Q: What does r2SCAN meta-GGA give for UNi4Sn [#216]?
A: The electronic density of states near the Fermi level (within about 0.4 eV) is 1.071 states/eV per atom, the near-E_F spin polarization is 39.58 % and the highest spin magnetic moment among all atomic sites is 1.441 μB.